formula, case, method, remark, result
Ni(CH₂CHCH₂)₂* → Ni(CH₂CHCH₂)* + CH₂CHCH₂* on Si-terminated NiSi₂(111), -, harmonic transition-state theory on rev-vdW-DF2, this method missed its lab check on barriers, "log₁₀ of the forward rate constant kf (s⁻¹) at 200 °C 11.3; log₁₀ of the forward rate constant kf (s⁻¹) at 300 °C 11.7; log₁₀ of the forward rate constant kf (s⁻¹) at 400 °C 11.9; log10 of the reverse reaction rate per site in s⁻¹ at unit coverages and 300 °C 7.7; log10 γ at 300 °C, γ = reaction probability per gas-surface collision 0.0"
reaction Ru(C2H5)Cp(CO)2* → Ru(CH3CH)Cp(CO)2* + H* on Ru(0001) precovered with 10.1 H per nm², periodic surface cell of 1.59 square nanometres, harmonic transition-state theory on rev-vdW-DF2, "this method missed its lab check on clean surfaces' barriers; the search may have missed a lower arrangement of the layer; may be too fast, as any rise to the separated fragments isn't counted; further bonds break past the saddle", "log₁₀ of the forward rate constant kf (s⁻¹) at 200 °C 9.8; log₁₀ of the forward rate constant kf (s⁻¹) at 300 °C 10.2; log₁₀ of the forward rate constant kf (s⁻¹) at 400 °C 10.6; base-10 logarithm of the reaction probability per incident gas molecule at 300 °C, if not blocked by the layer 0.0"